Calculated properties

[DFT (LDA)] MgAu2Ga (Fm-3m), +2.4% biaxial strain in the (001) plane, other dimensions held: density of states within about 0.2 eV of the Fermi energy = 0.316 states/eV per atom, average electron speed at the Fermi level = 9.782 10⁵ m/s
[DFT (r2SCAN)] ZrNb3Se8 (R-3m), +2.4% biaxial strain in the (0001) plane: density of states within about 0.4 eV of the Fermi energy = 0.568 states/eV per atom
[r2SCAN+rVV10] monoclinic Mo3VSe4Te4 (Pm, no. 6), [010] axis strained uniaxially by -3%: lattice parameter a = 5.983 angstrom, cell parameter along the b axis = 3.329 angstrom, cell length c = 13.83 angstrom, mass density = 7.026 g cm⁻³, nearest-neighbor distance averaged over all atoms = 2.569 angstrom, d_min(Te–first shell) = 2.690 angstrom
[DFT-PBEsol] monoclinic Hf2TiPd4P4 (hafnium titanium palladium phosphide) (Pm, no. 6): formation energy per atom = -0.99 eV atom⁻¹